H3PO4-mediated Ge–O cleavage of GeF3-OSiH3 in water (cluster model for the oxide of SiGe), plus 3 explicit H2O, etchant conc. 1 M, proceeding associatively
functional: LC-ωPBE-D3(BJ)/SMD//B3LYP-D4
remark: this method missed its lab check
Gibbs energy of the first intermediate relative to the separated reactants (adduct, 25 °C): -25.0 kJ/mol
Gibbs energy of the second transition state relative to the separated reactants (Ge-O forms, 25 °C): -13.3 kJ/mol
Gibbs energy of the second intermediate relative to the separated reactants (adduct, 25 °C): -47.1 kJ/mol
Gibbs energy of the third intermediate relative to the separated reactants (adduct, 25 °C): -40.7 kJ/mol
Gibbs energy of the fourth transition state relative to the separated reactants (H transfer, 25 °C): -31.0 kJ/mol
Gibbs energy of the fourth intermediate relative to the separated reactants (adduct, 25 °C): -31.9 kJ/mol